Relaxed structures from a DFT study of a Ge dangling bond (backed by two Ge and one Si) near the interface of SiO2 on relaxed Si0.25Ge0.75(001)

They can include metastable forms and reference structures, such as a clean host or a free molecule. Learned potentials proposed many of the starting structures, and made any amorphous part.

A reaction's end (ClGe70H4O72Si66, net moment 1 μB), relaxed in r2SCAN:
213
Lattice="11.2212 0 0 0 11.2212 0 0.0683 0.5976 30.4881" pbc="T T T"
Ge 6.928 0.877 0.01
O 10.554 5.576 0.14
H 6.406 2.313 0.152
O 11.192 0.278 0.344
O 5.303 9.193 0.412
Ge 1.667 7.431 0.484
O 3.708 11.195 0.453
Si 4.813 4.878 0.749
Si 6.727 6.378 0.739
Si 1.012 1.465 0.781
Si 10.136 10.341 0.83
Si 9.649 4.472 0.919
Si 5.888 8.359 1.707
Si 2.831 0.411 1.8
Ge 8.374 0.229 1.948
Ge 2.916 5.855 1.882
Ge 0.144 8.656 1.995
Ge 11.109 3.033 2.087
Ge 5.643 3.163 2.171
Ge 8.347 5.762 2.348
Ge 1.479 4.428 3.331
Ge 4.314 7.294 3.304
Ge 7.051 9.874 3.262
Ge 1.628 10.07 3.315
Ge 4.19 1.628 3.36
Ge 9.886 7.299 3.433
Ge 9.719 1.639 3.485
Ge 7.041 4.336 3.737
Ge 5.615 0.112 4.693
Ge 0.048 0.177 4.731
Si 2.841 3.043 4.775
Ge 0.051 5.806 4.784
Si 2.939 8.664 4.757
Si 8.488 8.672 4.796
Ge 5.571 5.86 4.887
Si 8.468 2.972 5.005
Ge 1.438 1.637 6.142
Ge 1.494 7.252 6.125
Ge 7.02 1.516 6.195
Si 4.188 4.4 6.195
Si 9.887 4.412 6.22
Ge 7.087 7.27 6.186
Si 4.253 10.011 6.169
Si 9.872 10.017 6.159
Ge 2.854 0.193 7.545
Ge 8.483 0.152 7.587
Ge 0.043 3.018 7.594
Ge 5.607 2.989 7.559
Ge 2.829 5.805 7.58
Ge 8.475 5.809 7.579
Ge 0.04 8.624 7.552
Ge 5.648 8.661 7.582
Ge 4.216 1.609 9.015
Ge 9.852 1.604 9.005
Ge 1.452 4.393 9.024
Ge 7.066 4.368 8.983
Ge 4.239 7.229 8.986
Ge 9.849 7.229 9.01
Ge 1.465 10.001 8.996
Ge 7.073 10.003 9.03
Si 2.858 3.022 10.408
Si 8.478 3 10.387
Ge 5.622 5.778 10.38
Ge 11.223 5.77 10.414
Si 2.865 8.613 10.394
Si 8.448 8.615 10.403
Ge 0.036 11.398 10.418
Ge 5.646 11.417 10.421
Si 9.821 9.985 11.748
Ge 1.474 1.633 11.801
Ge 7.092 1.634 11.8
Si 4.225 4.393 11.774
Si 9.828 4.353 11.785
Ge 1.462 7.183 11.762
Ge 7.042 7.202 11.773
Si 4.247 9.987 11.76
Ge 11.189 8.562 13.094
Ge 11.248 3.027 13.219
Ge 5.663 3.079 13.17
Ge 2.832 5.737 13.205
Ge 8.428 5.742 13.152
Ge 5.594 8.59 13.188
Ge 2.912 11.404 13.157
Ge 8.492 11.388 13.184
Ge 1.398 9.973 14.424
Ge 4.347 1.624 14.579
Ge 9.85 1.617 14.637
Ge 9.844 7.104 14.556
Ge 4.146 7.204 14.636
Ge 7.095 9.935 14.574
Ge 1.455 4.359 14.728
Ge 7.005 4.477 14.693
Si 8.513 8.54 15.93
Si 2.668 8.606 15.921
Si 2.886 2.883 16.045
Si 8.434 3.03 15.991
Ge 0.084 11.356 15.956
Ge 5.763 11.376 15.991
Ge 11.247 5.829 16.139
Ge 5.562 5.931 16.144
Ge 3.779 10.381 17.027
Si 2.044 0.866 17.119
Si 10.315 9.519 17.114
Si 7.218 1.553 17.334
Si 0.842 7.844 17.266
Si 4.266 4.305 17.385
Si 7.06 7.394 17.419
Ge 9.91 4.216 17.491
H 10.931 3.172 17.968
O 8.412 0.896 18.289
O 7.744 6.281 18.38
O 6.485 8.553 18.448
Si 5.552 2.671 18.531
O 3.294 5.076 18.509
H 3.982 10.031 18.498
O 9.894 9.941 18.654
O 1.863 0.797 18.778
O 1.036 7.714 18.916
O 4.364 1.621 18.974
Si 8.887 5.516 19.225
Si 9.001 11.078 19.382
Si 2.926 1.583 19.716
O 0.886 5.224 19.653
O 2.259 3.033 19.847
Si 2.371 4.616 19.762
O 9.947 6.63 19.766
O 6.257 3.168 19.902
Si 0.328 6.712 19.976
Si 6.65 9.145 19.95
O 7.705 10.362 20.047
O 9.954 0.612 20.474
O 8.161 4.848 20.519
O 5.209 9.677 20.497
Si 6.718 4.265 20.976
O 5.573 5.408 21.014
O 7.136 7.972 20.979
O 3.19 0.977 21.174
O 2.973 5.1 21.17
O 3.954 7.489 21.243
O 0.663 7.15 21.489
Si 4.218 5.958 21.69
Si 4.415 8.962 21.726
Si 10.555 11.446 21.941
O 3.127 9.804 22.194
O 10.041 9.933 22.161
O 0.946 11.422 22.153
O 6.858 3.492 22.373
Si 2.551 11.318 22.358
Si 6.93 7.936 22.591
O 5.53 8.726 22.908
O 9.931 1.22 23.044
O 6.899 6.419 23.138
Si 0.499 6.885 23.073
O 4.236 5.815 23.299
O 11.002 5.471 23.379
O 8.148 8.614 23.352
Si 9.653 9.118 23.489
O 10.765 7.996 23.734
O 3.071 0.628 23.795
O 1.929 6.947 23.804
Si 6.566 3.017 23.883
O 5.19 2.189 23.999
O 7.72 1.981 24.319
Si 9.329 1.929 24.363
O 9.877 3.426 24.394
Si 3.211 6.25 24.478
Si 7.166 5.87 24.646
Si 10.141 4.974 24.656
Si 4.097 1.338 24.831
O 6.55 4.373 24.788
O 8.764 5.798 24.84
O 9.603 10.055 24.767
O 2.824 4.932 25.31
O 3.915 7.317 25.457
O 9.768 1.186 25.733
O 3.244 2.381 25.71
O 6.515 6.927 25.695
O 4.791 11.51 25.867
O 10.989 5.16 26.013
Si 10.18 10.87 25.997
O 0.575 10.754 26.062
Si 3.249 3.829 26.4
Si 5.187 7.526 26.433
O 5.235 9.098 26.812
O 4.664 4.166 27.099
Si 4.488 10.507 27.115
O 2.879 10.352 27.215
O 9.581 10.217 27.351
Si 1.42 10.977 27.428
O 2.19 3.807 27.592
Si 10.75 5.029 27.6
O 1.37 1.325 27.775
O 5.014 6.681 27.805
O 9.25 5.533 27.968
O 10.952 3.491 28.108
Si 5.248 5.135 28.247
O 0.61 6.004 28.329
Si 1.191 2.813 28.35
O 6.811 4.741 28.359
Cl 8.047 1.52 28.587
O 0.663 10.184 28.622
O 4.939 11.061 28.581
Si 10.331 9.689 28.679
O 10.38 8.088 28.814
Si 8.091 5.393 29.082
Si 0.192 7.037 29.511
O 4.553 4.944 29.701
O 7.575 6.809 29.747
O 1.582 2.807 29.912
O 9.569 10.277 29.969
Si 5.113 11.226 30.191
O 8.677 4.446 30.284
H 2.732 9.044 30.415

A reaction's end (ClGe70H4O72Si66, net moment 1 μB), relaxed in r2SCAN:
213
Lattice="11.2212 0 0 0 11.2212 0 0.0683 0.5976 30.4881" pbc="T T T"
O 10.508 5.579 0.092
O 11.132 0.311 0.354
O 3.568 11.117 0.449
Ge 6.671 1.221 0.512
Ge 1.641 7.416 0.481
O 5.384 9.299 0.46
Si 4.776 4.828 0.736
Si 6.669 6.377 0.737
Si 0.971 1.475 0.809
Si 10.068 10.373 0.819
Si 9.616 4.482 0.899
Si 5.882 8.375 1.722
Si 2.756 0.369 1.826
Ge 2.887 5.824 1.879
Ge 8.334 0.206 2.022
Ge 5.651 2.949 1.958
Ge 0.081 8.645 1.962
Ge 11.055 3.036 2.1
Ge 8.297 5.74 2.335
Ge 4.158 1.594 3.343
Ge 1.449 4.405 3.338
Ge 4.291 7.269 3.288
Ge 7.043 9.826 3.323
Ge 1.571 10.02 3.318
Ge 9.852 7.267 3.424
Ge 9.71 1.598 3.514
Ge 6.997 4.195 3.61
Ge 0.031 0.135 4.748
Ge 5.584 11.304 4.694
Si 2.815 3.004 4.767
Ge 0.021 5.781 4.782
Ge 5.556 5.753 4.804
Si 2.907 8.622 4.75
Si 8.471 8.61 4.827
Si 8.434 2.936 4.991
Ge 1.426 1.592 6.143
Ge 1.467 7.219 6.127
Ge 6.993 1.484 6.194
Si 4.166 4.36 6.18
Si 9.853 4.378 6.209
Ge 7.055 7.171 6.151
Si 4.224 9.972 6.161
Si 9.85 9.977 6.172
Ge 5.626 8.593 7.548
Ge 2.84 0.155 7.55
Ge 0.019 2.98 7.578
Ge 5.584 2.957 7.555
Ge 2.812 5.769 7.57
Ge 8.452 5.762 7.582
Ge 0.023 8.592 7.561
Ge 8.457 11.339 7.584
Ge 4.201 1.574 9.015
Ge 9.834 1.568 8.999
Ge 7.045 4.328 8.988
Ge 1.432 4.355 9.011
Ge 4.218 7.191 8.98
Ge 9.828 7.192 9.008
Ge 7.048 9.948 9.005
Ge 1.449 9.968 9.003
Si 2.84 2.99 10.403
Si 8.463 2.962 10.386
Ge 5.605 5.746 10.379
Ge 11.209 5.734 10.408
Si 2.852 8.579 10.394
Si 8.43 8.582 10.397
Ge 5.633 11.372 10.409
Ge 11.24 11.368 10.417
Si 9.803 9.954 11.744
Ge 1.46 1.603 11.799
Ge 7.078 1.593 11.795
Si 9.815 4.319 11.781
Si 4.209 4.36 11.772
Ge 1.448 7.15 11.761
Ge 7.026 7.173 11.77
Si 4.234 9.955 11.759
Ge 8.417 5.714 13.145
Ge 11.178 8.536 13.091
Ge 5.652 3.047 13.165
Ge 11.239 2.999 13.219
Ge 2.823 5.708 13.207
Ge 5.584 8.563 13.188
Ge 2.902 11.379 13.154
Ge 8.481 11.358 13.187
Ge 1.389 9.95 14.421
Ge 4.336 1.599 14.582
Ge 9.842 1.591 14.638
Ge 9.832 7.075 14.551
Ge 4.14 7.177 14.636
Ge 7.082 9.911 14.579
Ge 1.447 4.331 14.73
Ge 6.996 4.452 14.687
Si 8.506 8.514 15.926
Si 2.664 8.586 15.916
Si 8.429 3.012 15.987
Ge 0.083 11.337 15.959
Ge 5.755 11.357 15.998
Si 2.883 2.864 16.053
Ge 11.24 5.805 16.134
Ge 5.564 5.913 16.147
Ge 3.77 10.359 17.034
Si 2.041 0.85 17.132
Si 10.311 9.492 17.101
Si 7.22 1.537 17.335
Si 0.839 7.821 17.253
Si 4.271 4.289 17.39
Si 7.064 7.379 17.431
Ge 9.905 4.197 17.491
H 10.927 3.153 17.969
O 8.429 0.875 18.267
O 7.747 6.266 18.394
Si 5.561 2.658 18.544
O 3.312 5.07 18.519
O 6.501 8.541 18.464
H 3.974 10.002 18.503
O 9.887 9.902 18.643
O 1.867 0.796 18.793
O 1.034 7.698 18.902
O 4.374 1.6 18.973
Si 8.892 5.496 19.233
Si 9.019 11.061 19.364
Si 2.941 1.577 19.724
O 0.905 5.216 19.669
Si 2.394 4.616 19.778
O 9.956 6.605 19.778
O 2.288 3.033 19.865
O 6.239 3.162 19.928
Si 0.337 6.703 19.975
Si 6.668 9.148 19.96
O 7.719 10.37 20.048
O 10.001 0.599 20.427
O 8.167 4.824 20.527
O 5.226 9.68 20.506
Si 6.721 4.258 20.995
O 5.593 5.417 21.039
O 7.163 7.99 21.002
O 3.213 0.981 21.184
O 2.994 5.111 21.183
O 3.98 7.499 21.281
O 0.682 7.168 21.479
Si 4.239 5.965 21.716
Si 4.439 8.977 21.747
Si 10.583 11.457 21.907
O 10.049 9.954 22.146
O 3.151 9.818 22.218
O 0.97 11.425 22.164
O 6.853 3.5 22.401
Si 2.577 11.332 22.376
Si 6.956 7.966 22.613
O 5.559 8.761 22.927
O 9.943 1.263 22.968
Si 0.537 6.927 23.066
O 6.909 6.451 23.165
O 4.248 5.814 23.329
O 11.057 5.511 23.396
O 8.174 8.645 23.379
Si 9.682 9.151 23.486
O 10.796 8.03 23.724
O 3.105 0.652 23.809
O 1.97 7.017 23.79
Si 6.604 3.029 23.92
O 5.218 2.224 24.079
O 7.755 1.967 24.309
Si 9.368 1.962 24.302
O 9.835 3.485 24.294
Si 3.231 6.307 24.492
Si 10.153 5.005 24.637
Si 7.201 5.911 24.67
O 6.63 4.393 24.824
O 8.805 5.873 24.843
O 9.673 10.097 24.759
Si 4.093 1.38 24.872
O 2.792 5.021 25.352
O 3.953 7.385 25.449
O 9.927 1.246 25.643
O 3.198 2.445 25.687
O 6.542 6.969 25.721
O 10.978 5.1 26.017
Si 10.267 10.926 25.971
O 4.752 11.573 25.95
O 0.653 10.743 26.102
Si 3.213 3.879 26.403
Si 5.212 7.596 26.443
O 5.255 9.161 26.866
O 4.649 4.205 27.074
Si 4.523 10.577 27.221
O 9.602 10.342 27.333
O 2.918 10.396 27.379
Si 1.443 11.006 27.498
O 2.182 3.841 27.621
Si 10.724 5.047 27.603
Cl 7.601 1.805 27.69
O 1.349 1.364 27.795
O 5.017 6.728 27.802
H 7.133 3.002 27.861
O 9.21 5.544 27.945
O 10.945 3.533 28.174
Si 5.21 5.179 28.228
O 0.558 6.081 28.283
Si 1.186 2.847 28.39
O 6.779 4.744 28.35
Si 10.298 9.767 28.677
O 0.642 10.226 28.672
O 5.024 11.155 28.666
O 10.326 8.162 28.832
Si 8.066 5.421 29.077
Si 0.145 7.083 29.493
O 4.499 4.976 29.662
O 7.518 6.817 29.735
O 1.584 2.815 29.948
O 9.488 10.388 29.924
O 8.643 4.45 30.259
Si 5.099 11.345 30.296
H 2.718 9.029 30.433

A reaction's end (ClGe70H4O72Si66, net moment 1 μB), relaxed in r2SCAN:
213
Lattice="11.2212 0 0 0 11.2212 0 0.0683 0.5976 30.4881" pbc="T T T"
O 10.611 5.548 0.164
O 11.174 0.273 0.413
O 5.616 9.348 0.389
Ge 6.716 1.1 0.52
Ge 1.705 7.398 0.486
Si 4.815 4.849 0.731
O 3.625 10.698 0.704
Si 0.999 1.472 0.79
Si 6.717 6.389 0.758
Si 9.662 4.456 0.898
Si 10.104 10.345 0.865
Si 5.945 8.433 1.672
Si 2.783 0.309 1.828
Ge 5.698 2.911 1.889
Ge 2.933 5.824 1.919
Ge 0.132 8.612 1.986
Ge 8.389 0.197 2.087
Ge 11.088 3.007 2.145
Ge 8.341 5.718 2.344
Ge 4.184 1.606 3.301
Ge 1.476 4.407 3.349
Ge 4.32 7.328 3.266
Ge 7.085 9.823 3.345
Ge 1.551 10.048 3.349
Ge 9.876 7.253 3.43
Ge 9.738 1.596 3.558
Ge 6.996 4.181 3.579
Ge 5.6 0.093 4.693
Ge 0.042 0.136 4.809
Si 2.855 3 4.765
Ge 0.046 5.778 4.806
Ge 5.573 5.78 4.785
Si 2.92 8.641 4.762
Si 8.493 8.601 4.852
Si 8.431 2.95 5.008
Ge 1.489 7.229 6.132
Ge 7.003 1.485 6.199
Ge 1.465 1.598 6.154
Si 4.195 4.373 6.166
Si 9.866 4.378 6.217
Ge 7.075 7.162 6.158
Si 4.244 9.983 6.164
Si 9.861 9.971 6.2
Ge 2.866 0.158 7.574
Ge 0.043 2.98 7.589
Ge 5.598 2.967 7.568
Ge 2.836 5.772 7.579
Ge 8.467 5.763 7.605
Ge 0.043 8.59 7.59
Ge 5.643 8.593 7.557
Ge 8.464 11.339 7.607
Ge 4.217 1.584 9.029
Ge 9.85 1.572 9.005
Ge 7.058 4.33 9.001
Ge 1.447 4.363 9.016
Ge 4.233 7.196 8.987
Ge 9.84 7.195 9.023
Ge 1.467 9.973 9.018
Ge 7.054 9.951 9.019
Si 2.85 2.996 10.419
Si 8.477 2.964 10.403
Ge 11.223 5.738 10.426
Ge 5.617 5.75 10.397
Si 2.865 8.581 10.413
Si 8.439 8.585 10.416
Ge 0.032 11.373 10.434
Ge 5.644 11.378 10.429
Ge 1.468 1.61 11.812
Ge 7.09 1.597 11.809
Si 9.825 4.325 11.794
Si 4.216 4.366 11.784
Ge 1.457 7.154 11.774
Ge 7.034 7.177 11.784
Si 4.243 9.96 11.773
Si 9.812 9.96 11.757
Ge 11.185 8.541 13.106
Ge 11.245 3.003 13.236
Ge 5.659 3.05 13.179
Ge 2.826 5.71 13.223
Ge 8.425 5.718 13.161
Ge 5.591 8.567 13.204
Ge 2.909 11.383 13.168
Ge 8.49 11.362 13.205
Ge 1.392 9.959 14.433
Ge 4.344 1.599 14.593
Ge 9.838 7.083 14.565
Ge 4.139 7.184 14.645
Ge 7.089 9.913 14.59
Ge 9.846 1.598 14.654
Ge 1.449 4.335 14.746
Ge 6.998 4.458 14.698
Si 8.511 8.52 15.941
Si 2.665 8.594 15.925
Si 8.427 3.016 15.999
Ge 0.087 11.344 15.973
Ge 5.76 11.355 16.01
Si 2.887 2.861 16.06
Ge 11.238 5.81 16.149
Ge 5.558 5.915 16.151
Ge 3.773 10.363 17.046
Si 2.046 0.852 17.148
Si 10.308 9.508 17.124
Si 7.218 1.54 17.347
Si 0.837 7.834 17.258
Si 4.262 4.292 17.395
Si 7.049 7.39 17.429
Ge 9.893 4.206 17.506
H 10.912 3.16 17.983
O 8.43 0.902 18.289
O 7.716 6.268 18.39
O 6.481 8.562 18.445
Si 5.555 2.662 18.55
O 3.276 5.077 18.494
H 3.975 10.002 18.513
O 9.89 9.934 18.662
O 1.872 0.791 18.807
O 1.039 7.71 18.902
O 4.368 1.619 19.009
Si 8.87 5.519 19.235
Si 9.009 11.082 19.392
O 0.865 5.223 19.635
Si 2.927 1.59 19.748
O 9.936 6.644 19.738
O 2.259 3.043 19.847
Si 2.355 4.626 19.754
O 6.296 3.164 19.897
Si 6.643 9.164 19.947
Si 0.316 6.716 19.959
O 7.696 10.383 20.039
O 9.969 0.606 20.483
O 8.158 4.865 20.542
O 5.201 9.691 20.493
Si 6.713 4.269 20.984
O 5.546 5.39 20.987
O 7.142 7.997 20.97
O 3.183 1.011 21.216
O 2.947 5.138 21.152
O 3.97 7.504 21.264
O 0.648 7.17 21.463
Si 4.211 5.962 21.688
Si 4.419 8.983 21.738
Si 10.56 11.456 21.962
O 3.135 9.829 22.21
O 10.045 9.945 22.184
O 0.95 11.437 22.193
O 6.84 3.496 22.38
Si 2.558 11.341 22.405
Si 6.935 7.957 22.582
O 5.547 8.761 22.908
O 9.916 1.236 23.046
Si 0.501 6.888 23.045
O 6.88 6.427 23.084
O 11.011 5.466 23.332
O 4.225 5.781 23.291
O 8.156 8.615 23.357
Si 9.661 9.117 23.507
O 10.766 7.983 23.726
O 3.086 0.637 23.843
O 1.94 6.964 23.752
Si 6.557 3.037 23.899
O 5.185 2.21 24.029
O 7.729 2.023 24.34
Si 9.337 1.947 24.377
O 9.915 3.433 24.42
Si 3.187 6.231 24.458
Si 10.142 4.997 24.616
Si 7.155 5.894 24.599
O 6.536 4.405 24.783
O 8.753 5.805 24.757
O 9.635 10.033 24.8
Si 4.095 1.375 24.889
O 2.719 4.93 25.269
O 3.904 7.277 25.441
O 6.524 6.985 25.616
O 9.777 1.183 25.733
O 3.222 2.426 25.735
O 4.808 11.598 25.949
O 10.959 5.269 25.975
Si 10.205 10.874 26.017
O 0.599 10.754 26.108
Si 3.187 3.883 26.406
Si 5.197 7.58 26.364
O 5.199 9.157 26.661
O 4.594 4.343 27.042
Si 4.531 10.548 27.175
O 2.91 10.476 27.327
O 9.581 10.262 27.381
Si 1.421 11.031 27.487
O 2.126 3.857 27.597
Si 10.692 5.112 27.554
O 1.248 1.377 27.807
O 5.106 6.799 27.774
O 9.188 5.611 27.925
O 10.869 3.562 28.027
Si 5.219 5.244 28.221
Si 1.098 2.881 28.342
O 0.552 6.076 28.295
O 6.759 4.758 28.391
O 5.12 10.852 28.644
Si 10.317 9.741 28.722
O 0.658 10.209 28.668
O 10.348 8.145 28.93
Si 8.058 5.431 29.067
Cl 4.258 2.177 29.387
Si 0.188 7.059 29.53
O 4.466 5.186 29.652
H 7.529 2.299 29.823
O 7.555 6.83 29.764
O 1.344 2.927 29.931
O 9.519 10.386 29.967
O 8.703 4.476 30.235
Si 5.061 11.384 30.22
H 2.783 9.011 30.452

A reaction's end (ClGe70H4O72Si66, net moment 1 μB), relaxed in r2SCAN:
213
Lattice="11.2212 0 0 0 11.2212 0 0.0683 0.5976 30.4881" pbc="T T T"
O 10.506 5.598 0.088
O 11.132 0.321 0.354
O 3.569 11.124 0.442
Ge 6.673 1.235 0.519
Ge 1.641 7.426 0.477
O 5.39 9.31 0.459
Si 4.777 4.834 0.72
Si 6.675 6.383 0.727
Si 0.974 1.485 0.807
Si 10.068 10.385 0.827
Si 9.616 4.495 0.891
Si 5.888 8.379 1.717
Si 2.759 0.376 1.821
Ge 2.891 5.832 1.871
Ge 8.334 0.216 2.029
Ge 5.649 2.962 1.957
Ge 0.081 8.652 1.961
Ge 11.057 3.05 2.093
Ge 8.297 5.747 2.332
Ge 4.16 1.602 3.34
Ge 1.452 4.415 3.334
Ge 4.294 7.277 3.282
Ge 7.044 9.831 3.323
Ge 1.573 10.028 3.314
Ge 9.851 7.273 3.422
Ge 9.715 1.611 3.512
Ge 6.998 4.204 3.609
Ge 0.034 0.145 4.746
Si 2.909 8.63 4.746
Ge 5.585 11.312 4.691
Si 2.816 3.012 4.763
Ge 0.024 5.79 4.779
Ge 5.557 5.761 4.801
Si 8.473 8.618 4.827
Si 8.436 2.946 4.989
Ge 1.428 1.601 6.141
Ge 1.47 7.227 6.124
Ge 6.996 1.491 6.191
Si 4.168 4.368 6.177
Si 9.855 4.386 6.207
Ge 7.056 7.179 6.15
Si 4.225 9.979 6.159
Si 9.853 9.986 6.17
Ge 2.842 0.163 7.548
Ge 5.627 8.601 7.546
Ge 0.02 2.988 7.576
Ge 5.586 2.964 7.552
Ge 2.814 5.776 7.567
Ge 8.454 5.77 7.581
Ge 0.026 8.6 7.559
Ge 8.46 11.347 7.582
Ge 4.203 1.582 9.012
Ge 9.835 1.576 8.997
Ge 7.047 4.335 8.986
Ge 1.433 4.363 9.009
Ge 4.219 7.198 8.978
Ge 9.83 7.2 9.005
Ge 1.451 9.976 9.001
Ge 7.05 9.956 9.003
Si 2.842 2.998 10.4
Si 8.464 2.97 10.385
Ge 11.211 5.742 10.406
Ge 5.607 5.754 10.377
Si 2.853 8.587 10.393
Si 8.432 8.59 10.395
Ge 5.635 11.38 10.407
Ge 11.242 11.376 10.416
Si 9.805 9.961 11.743
Ge 1.462 1.611 11.797
Ge 7.08 1.6 11.794
Si 9.817 4.327 11.779
Si 4.211 4.368 11.77
Ge 1.449 7.157 11.759
Ge 7.028 7.18 11.768
Si 4.236 9.963 11.758
Ge 8.419 5.721 13.143
Ge 11.18 8.544 13.09
Ge 11.241 3.006 13.217
Ge 5.654 3.055 13.164
Ge 2.825 5.716 13.205
Ge 5.587 8.571 13.187
Ge 2.905 11.387 13.152
Ge 8.483 11.365 13.186
Ge 1.391 9.958 14.419
Ge 9.834 7.083 14.549
Ge 4.338 1.606 14.581
Ge 9.844 1.598 14.636
Ge 4.142 7.185 14.635
Ge 7.084 9.917 14.578
Ge 1.449 4.338 14.728
Ge 6.998 4.46 14.686
Si 8.508 8.521 15.926
Si 2.666 8.594 15.915
Si 8.431 3.018 15.986
Ge 0.085 11.344 15.957
Ge 5.757 11.364 15.997
Si 2.885 2.871 16.052
Ge 11.242 5.812 16.132
Ge 5.566 5.92 16.146
Ge 3.772 10.366 17.033
Si 2.043 0.857 17.131
Si 10.314 9.499 17.099
Si 7.222 1.544 17.335
Si 0.841 7.828 17.251
Si 4.273 4.295 17.39
Si 7.066 7.385 17.432
Ge 9.908 4.203 17.489
H 10.929 3.16 17.967
O 8.432 0.884 18.268
O 7.747 6.27 18.394
Si 5.563 2.665 18.544
O 3.314 5.077 18.518
O 6.504 8.547 18.466
H 3.976 10.008 18.502
O 9.89 9.91 18.642
O 1.869 0.803 18.793
O 1.036 7.704 18.901
O 4.376 1.607 18.973
Si 8.893 5.501 19.232
Si 9.022 11.069 19.363
Si 2.943 1.585 19.724
O 0.907 5.222 19.669
Si 2.396 4.624 19.777
O 9.957 6.611 19.774
O 2.29 3.04 19.865
O 6.241 3.167 19.929
Si 0.338 6.71 19.973
Si 6.672 9.156 19.961
O 7.723 10.377 20.048
O 10.004 0.604 20.43
O 8.171 4.828 20.527
O 5.229 9.688 20.506
Si 6.725 4.261 20.996
O 5.597 5.421 21.042
O 7.167 7.999 21.005
O 3.214 0.989 21.185
O 2.997 5.119 21.182
O 3.985 7.505 21.277
O 0.68 7.176 21.477
Si 4.242 5.971 21.716
Si 4.44 8.984 21.745
Si 10.585 11.465 21.909
O 3.152 9.823 22.215
O 10.049 9.964 22.155
O 0.972 11.432 22.168
O 6.861 3.501 22.401
Si 2.58 11.338 22.377
Si 6.956 7.975 22.616
O 5.558 8.768 22.928
O 9.945 1.269 22.972
Si 0.537 6.932 23.064
O 6.913 6.46 23.166
O 4.251 5.825 23.328
O 11.056 5.517 23.396
O 8.17 8.659 23.385
Si 9.681 9.154 23.491
O 10.794 8.034 23.724
O 3.109 0.654 23.81
O 1.971 7.026 23.784
Si 6.605 3.038 23.921
O 5.218 2.233 24.077
O 7.754 1.972 24.317
Si 9.366 1.973 24.301
O 9.831 3.495 24.293
Si 3.23 6.315 24.489
Si 10.152 5.015 24.639
Si 7.201 5.92 24.673
O 6.63 4.403 24.819
O 8.805 5.885 24.846
O 9.676 10.09 24.776
Si 4.094 1.389 24.873
O 2.785 5.027 25.341
O 3.949 7.394 25.447
O 9.926 1.254 25.643
O 3.194 2.451 25.684
O 6.538 6.979 25.721
O 10.98 5.105 26.016
Si 10.283 10.937 25.965
O 4.758 11.584 25.952
O 0.663 10.743 26.105
Si 3.212 3.889 26.396
Si 5.206 7.599 26.446
O 5.255 9.168 26.866
O 4.647 4.218 27.058
Si 4.531 10.587 27.223
O 9.603 10.401 27.349
O 2.926 10.414 27.389
Si 1.452 11.021 27.501
O 2.182 3.852 27.615
Si 10.722 5.058 27.603
H 8.195 0.774 27.755
O 1.341 1.378 27.787
Cl 7.611 1.922 27.753
O 5.004 6.733 27.801
O 9.215 5.562 27.945
O 10.946 3.546 28.177
Si 5.218 5.178 28.22
O 6.778 4.769 28.344
O 0.56 6.094 28.279
Si 1.188 2.861 28.388
Si 10.308 9.784 28.684
O 0.648 10.242 28.675
O 5.046 11.164 28.664
O 10.331 8.182 28.818
Si 8.06 5.42 29.067
Si 0.145 7.096 29.487
O 4.494 4.975 29.653
O 7.538 6.828 29.737
O 1.589 2.82 29.945
O 9.487 10.409 29.922
O 8.648 4.457 30.254
Si 5.106 11.357 30.298
H 2.716 9.043 30.432
